{"formula": "Ga2AlNP2", "sg": "Imm2", "xc": "PW91", "remark": "doubtful: it includes the strain energy of another functional's geometry", "formation energy per atom [eV/atom]": -0.47}